First-principles data

Q: What does TASK on r²SCAN+rVV10 geometries give for a (001)-oriented SrRuO3/P4mm-BaTiO3/SrRuO3 heterostructure with RuO2-terminated electrodes under short-circuit boundary conditions (17 cation planes thick, ending in BaO, cubic perovskite SrRuO3 strained to fit the film, abrupt single-domain model, with La in place of all the outermost cations at its top interface, polarized away from the top interface) (remark: not checked against measurements; sensitive to spin; a band edge is near the Fermi level in r2SCAN+rVV10, so carriers may spill into the film; sensitive to spin in the reference capacitor)?
A: The top-interface n-type SBH change from its stoichiometric value is -0.76 eV.

Q: What does HISS give for one hydrogen atom at an oxygen vacancy site in amorphous InGaZnO4 with a low density of 5.53 g/cm³ (remark: a learned potential made the glass; not checked against measurements)?
A: The site-to-site variation (standard deviation) of the lowest single-step migration energy, H moving among metals at charge +1 is 0.93 eV and the standard deviation over sites of the lowest single-hop barrier, charge +1, from H on metal to a hydroxyl is 0.28 eV.

Task: estimate the DFT-r2SCAN result for orthorhombic Pca2₁ Hf0.5Zr0.5O2 ((001) film at +1% biaxial strain, one quasi-random Hf16Zr16O64 cell) (remark: not checked against measurements).
Answer: lattice constant a 5.319 Å, b lattice parameter 5.101 Å and unit-cell dimension along the c axis 5.049 Å

Task: estimate the DFT-HSE06 result for Si-site N complexed with H in the vicinity of the Si(001)–Al2O3 interface (3.5 Å into the Si from interface 1, the upper (001) face of Si against Al2O3) (remark: one site in one model; this method missed its lab check).
Answer: 29Si isotropic hyperfine interaction at the main spin-bearing atom, charge state +1 -96.6 MHz

Q: What does r²SCAN on HSE06 geometries give for H_i-H_i in rutile (TiO2) (charge 0, spin 1, about C1 symmetry, nucleus: Ti with 6 O at 1.98 to 2.04 Å, with the most spin)?
A: The spin density integrated over the atom's Voronoi cell is 0.505 electrons.

Q: What does r²SCAN with semicore states give for an O atom (bonded to 3 In and 1 Zn at 2.01 to 2.27 Å) in amorphous In-Ga-Zn oxide (In:Ga:Zn = 3:1:1) (defect-free, quenched sample 2) (remark: such values missed their lab check; a learned potential made the glass)?
A: The C_Q(¹⁷O) is -1.50 MHz.

Q: What does DD-RSH-CAM give for W on Ga's site in zinc-blende GaP (F-43m)?
A: The ZPL position for electron capture by a center of charge +1 is 1.18 eV, the relaxation energy E_rel (electron capture, initial charge +1) is 0.12 eV, the emission peak energy for radiative electron capture in charge state +1 is 1.06 eV and the PL FWHM (300 K, electron capture, initial charge +1) is 0.18 eV.

Q: What does r²SCAN+rVV10 give for the reaction O-H* + Hf(MeCp)2Me(OMe) → O-Hf(MeCp)2Me* + MeOH (Hf(MeCp)2Me(OMe) = methoxo(methyl)bis(methylcyclopentadienyl)hafnium) at a full inhibitor layer of butylphosphonic acid (bound by BuPO3H2 + OH* → PC4H10O3* + H2O; 3.4 per nm²) on a-SiO2 (4.1 OH/nm²) (1.45 nm² cell) (remark: a spectator ligand has slipped on or left its metal; an unconfirmed saddle; one patch of a glass that a learned potential made; the slab has a lower form)?
A: The net Bader charge of the reacting H atom at the TS is 0.67 e and the net Bader charge of the reacting Hf atom at the TS is 2.34 e.

Q: What does ωB97M-V//ωB97X-D3(BJ) give for the gas-phase reaction HfCl4 + Si(OCH3)(OSiH3)3 → Hf(CH3O)Cl3 + SiCl(OSiH3)3 (second reactant: a molecular model of a methoxy group; surface modeled: silica) (remark: not checked against measurements)?
A: The enthalpy change of the reaction at 298 K is 12.4 kJ/mol, the molar Gibbs energy change on reaction at 100 °C and a pressure of 1 bar is 4.9 kJ/mol, the molar Gibbs energy change on reaction at 200 °C and a pressure of 1 bar is 3.3 kJ/mol, the molar Gibbs energy change on reaction at 300 °C and a pressure of 1 bar is 1.7 kJ/mol and the molar Gibbs energy change on reaction at 400 °C and a pressure of 1 bar is 0.3 kJ/mol.

Q: What does detailed balance with unit sticking on r²SCAN+rVV10//rev-vdW-DF2 give for AlH(N(CH3)2)2 adsorbed on Al-terminated RuAl(100) (remark: the same calculation in rev-vdW-DF2 missed its lab check on binding energies)?
A: The log10 k_des (s⁻¹) at 200 °C is -17.4, the log10 k_des (s⁻¹) at 300 °C is -10.9 and the log10 k_des (s⁻¹) at 400 °C is -6.4.

Q: What does r²SCAN+rVV10 give for perovskite CaTiO3:La,Al (4 La_Ca + 4 Al_Ti per 8 f.u.) (one quasi-random cell, stress-free, space group P1, pseudocubic axes a ≤ b ≤ c) (remark: not checked against measurements; the perovskite cell's tilts and polarity may come from its cation order; includes local shifts around the defects)?
A: The mean Ti polar displacement along the a axis is 0.000 Å, the average Ti polar off-centering along b is 0.027 Å, the mean Ti polar displacement along the c axis is 0.020 Å and the ionic polarization P_ion (nominal charges) is 0.8 μC cm⁻².

Task: estimate the B2GP-PLYP-D3(BJ)//ωB97X-D3(BJ) result for the gas-phase ion-pair formation e⁻ + SeH(NHMe) → SeH⁻ + NHMe⁺ (rearranged) + e⁻ (remark: not checked against measurements).
Answer: thermochemical threshold at 0 K 6.04 eV

Task: estimate the DFT-PBEsol result for polar orthorhombic (Pca21) Hf0.5Zr0.5O2 with Al on 6.25% of the cation sites and compensating vacancies on 1.56% of the O sites ((001) film at +2% biaxial strain, one quasi-random Hf15Zr15Al2O63 cell, single domain, axis 1 the long one and 3 along the polarization as counted from fluorite) (remark: not checked against measurements).
Answer: 33 component of the piezoelectric stress tensor e -1.77 C/m², 31 component of the piezoelectric stress tensor e -2.70 C/m², 32 component of the piezoelectric stress tensor e -1.76 C/m², 15 component of the piezoelectric stress tensor e -0.58 C/m² and 24 component of the piezoelectric stress tensor e 0.79 C/m²

Q: What does r²SCAN+rVV10//rev-vdW-DF2 give for the reaction Zn(C2H5)(acac)* → Zn(acac)* + C2H5* on Mo(110) (acac: acetylacetonate) (remark: the same calculation in rev-vdW-DF2 missed its lab check; a reactant or product has no intact minimum)?
A: The transition-state energy relative to the adsorbed reactant is 0.39 eV and the apparent activation barrier, referenced to the gas-phase reactant is -3.57 eV.

Q: What does DFT-HSE06 give for an added F atom (bonded to 1 Si at 1.64 Å; 1.5 Å into the Si from the interface) at a regular Si-Si bond with added 2 F (charge 0; 1.3 Å into the Si from the interface) in a stack of (001) silicon with a nitrided SiO2 dielectric (remark: one small model of the interface)?
A: The F IAO charge (ground state) is -0.55 e.

Q: What does rev-vdW-DF2 give for PF3* dissociation to PF2* + F* on the RhAl(110) surface exposing both Al and Rh (remark: this method missed its lab check)?
A: The transition-state energy relative to the adsorbed reactant is 0.94 eV and the apparent activation barrier, referenced to the gas-phase reactant is -0.81 eV.

Task: estimate the harmonic transition-state theory on r²SCAN+rVV10//rev-vdW-DF2 result for the reaction Ni(acac)* + H* → Ni* + Hacac* on Si-terminated NiSi2(111) (Hacac: acetylacetone (enol), acac: acetylacetonate) (remark: the same calculation in rev-vdW-DF2 missed its lab check on barriers; the barrier may be far too high, as the path may not begin at the reactant's lowest pose; only an estimate, as no saddle converged).
Answer: log10(kf/s⁻¹) at 200 °C, per site at unit coverages -3.9, log10(kf/s⁻¹) at 300 °C, per site at unit coverages -0.6, log10(kf/s⁻¹) at 400 °C, per site at unit coverages 1.7 and log10 of the reverse rate constant in s⁻¹ at 300 °C, per site at unit coverages 4.3

Task: estimate the DFT-PBEsol result for perovskite BaTiO3 ((001) film at -1% biaxial strain, space group Cm, pseudocubic axes a ≤ b) (remark: the same calculation in PBEsol on the r2SCAN+rVV10 structure missed its lab check; functionals give different space groups).
Answer: ε∞,aa 6.24, ε∞ along b 6.24 and cc component of the high-frequency dielectric tensor ε∞ 5.71

Q: What does rev-vdW-DF2 give for Ni(TMEDA)Cl2* conversion to Ni(TMEDA)Cl* by reaction with Al(C2H5)2* (by-product Al(C2H5)2Cl*) on the Al/Ni-terminated NiAl(110) slab (tmeda: tetramethylethylenediamine) (remark: this method missed its lab check; further bonds break past the saddle)?
A: The ETS − EIS, with the reactants adsorbed separately as the initial state is 0.21 eV.

Task: estimate the transition-state theory on ωB97M-V//r²SCAN+rVV10 result for the reaction SiMe2(nBu)(NMe2) → SiMe2(nBu)* + NMe2* (SiMe2(nBu)(NMe2) = butyl(dimethylamino)dimethylsilane) on a-HfO2 (6.7 OH/nm²) (1.19 nm² cell, gas at 10 Pa) (remark: r2SCAN+rVV10 missed its lab check on sticking probabilities; a lower path may exist; crowded by its periodic images; one patch of a glass that a learned potential made; with estimated vibrations).
Answer: log10 of the rate constant from the adsorbed state in s⁻¹ at 250 °C -5.7

Task: estimate the r²SCAN + Kubo-Greenwood on PBEsol geometries result for randomly distributed B interstitials in Ru (P6_3/mmc) (3.1 per 100 lattice sites, atoms at rest, averaged over directions) (remark: not checked against measurements).
Answer: ρ0 8.1 micro-ohm cm and residual electrical resistivity normalized by defect concentration 2.6 μΩ cm per % of sites

Task: estimate the r²SCAN+rVV10//rev-vdW-DF2 result for the elementary step TaF3* + * → TaF2* + F* on Al3Ta(110) with Al termination (remark: this method puts whole depositions too far uphill).
Answer: ΔE of reaction with adsorbates at infinite separation 0.36 eV

Q: What does ωB97M-V/SMD//B3LYP-D4 with no outer waters give for the aqueous-phase conversion of [Ru(H2O)6]³⁺ to [Ru(C3H6NO3)(H2O)4]²⁺ by uptake of C3H6NO3⁻ and loss of 2 H2O (ligand, in any protonation state: L-serinate) (remark: this method missed its lab check; the method's mean absolute error on like measurements is 8.1 log units)?
A: The log K for binding at 25 °C is 30.1 and the ΔG°_rxn(25 °C) is -171.6 kJ/mol.

Task: estimate the optB88-vdW//r²SCAN+rVV10 result for the reaction CH3O3S* + H2 → MeSO3H + H* at a full inhibitor layer of methanesulfonic acid (bound by MeSO3H → CH3SO3* + ½ H2; 6.1 per nm²) on clean tungsten (110) surface (1.48 nm² cell) (remark: r2SCAN+rVV10 missed its lab check on layers' densities and losses; a higher saddle may lie on the way).
Answer: transition-state energy relative to the adsorbed state 1.15 eV and ΔE‡ relative to the separated reactants 1.05 eV

Q: What does r²SCAN ΔSCF give for F_O-V_Mg in periclase (MgO) (charge -1, atom: O with 5 Mg at 1.98 to 2.05 Å, 2.2 Å from the defect) (remark: such values missed their lab check)?
A: The O 1s BE shift vs. pristine crystal is -1.16 eV, the O 1s initial-state CLS vs. defect-free bulk is -1.24 eV and the final-state relaxation contribution to the O 1s BE shift from the perfect-lattice value is 0.08 eV.

Task: estimate the DFT-HSE06 result for the Ti_Hf substitution in the Ti3AlC(001)/amorphous HfO2/Ti3AlC(001) sandwich (2.2 Å from the electrode's outer plane at interface 1, at a site bonded to 1 Al + 5 O, 7.2×10¹³ per cm²) (remark: one site in one model; includes a wider rearrangement of the stack; includes a false magnetism of the electrode; far spins add noise; a hybrid's energy for a metal is a doubtful reference; not checked against measurements).
Answer: formation energy at the electrode's Fermi level (against hcp Ti and hcp Hf) 0.44 eV

Task: estimate the r²SCAN+rVV10 result for atomic F adsorbed on fluorinated monoclinic ZrO2(001), with 7.5 bridging F per nm² (coverage 0.93 per nm²).
Answer: total Bader charge summed over the adsorbate atoms, net of nuclear charge -0.66 e, change in vacuum level on adsorption 0.38 eV and adsorbate magnetic moment, Hirshfeld spin analysis, magnitude 0.06 μ_B

Task: estimate the scalar-relativistic r²SCAN result for a single gas-phase pair of neutral Ru and Ag atoms (lowest electronic state found).
Answer: energy of the next electron configuration found above the lowest at 0.9 Å separation 0.81 eV, energy of the next electron configuration found above the lowest at 1.2 Å separation 0.92 eV, energy of the next electron configuration found above the lowest at 1.3 Å separation 0.69 eV, energy of the next electron configuration found above the lowest at 1.4 Å separation 0.38 eV, energy of the next electron configuration found above the lowest at 1.5 Å separation 0.13 eV and energy of the next electron configuration found above the lowest at 1.6 Å separation 0.03 eV

Task: estimate the PBEsol + Boltzmann transport with electron-phonon scattering result for CrB-type YSi (Cmcm) (axes c < a < b) (remark: the same calculation in r2SCAN missed its lab check on Hall coefficients for a constant mean free path; so anisotropic that a polycrystal's value can lie far from the mean).
Answer: 295 K ordinary Hall coeff. (low field, B along a, − for electrons, + for holes) 0.981 ×10⁻¹⁰ m³/C, ordinary RH at 295 K (H ∥ b, low-field limit, negative if electron-like) 4.39 ×10⁻¹⁰ m³/C, initial slope dρ_H/dB of the ordinary Hall resistivity at 295 K for B ∥ c (negative if electron-like) 5.38 ×10⁻¹⁰ m³/C, ordinary Hall effect (OHE) coefficient averaged over orientations at 295 K (weak field, negative for electrons) 3.58 ×10⁻¹⁰ m³/C and phonon-limited μH at 295 K (from directional averages) 16 cm²/(V s)

Q: What does r²SCAN+rVV10//rev-vdW-DF2 give for ligand dissociation Zn(C2H5)(acac)* → acac* + Zn(C2H5)* on the (111) facet of Ir (acac: acetylacetonate) (remark: the same calculation in rev-vdW-DF2 missed its lab check)?
A: The transition-state energy relative to the adsorbed reactant is 0.79 eV and the apparent activation barrier, referenced to the gas-phase reactant is -2.51 eV.

Task: estimate the LAK on r²SCAN geometries result for an O atom (bonded to 1 In and 3 Zn; 3.79 Å from the defect) at interstitial H (charge -1; as a hydroxyl; nearest metals Zn at 2.3 Å, Zn at 2.4 Å, In at 2.5 Å, Zn at 2.8 Å and Zn at 3.1 Å) in amorphous In-Ga-Zn oxide (In:Ga:Zn = 1:1:2) (remark: such values missed their lab check; a learned potential made the glass; metals trap two of the electrons, and in HSE06 such forms are almost never as stable as charge +1).
Answer: C_Q(¹⁷O) 1.59 MHz

Task: estimate the r²SCAN+rVV10 result for a 6-atom platinum nucleus on the surface of monolayer WS2 (lowest heaped or upright form).
Answer: shortest intracluster Pt–Pt distance 2.50 Å, nearest-neighbour distance to surface S 2.17 Å, Q_Bader of the cluster -0.05 e, total Hirshfeld spin moment of the cluster 1.9 μ_B and E_adh, frozen free-cluster reference (positive = bound) 5.75 eV